[AM05] LaZrPd2Sb2 in P-3m1: atomic volume = 21.8 Å³ per atom